r²SCAN+rVV10 predicts that the (010) surface of Mg2CdZnO4 in Cm (5.0 Å film) has a conduction band minimum below the vacuum level of 3.57 eV.
r2SCAN meta-GGA gives the Xeᵢ⁰ defect in rhombohedral ScYCSe in R3m, #160 (64-atom supercell) a calculated widest DOS gap near the Fermi level E_F of 0.377 eV and a calculated energy gap between occupied and unoccupied states of 0.000 eV.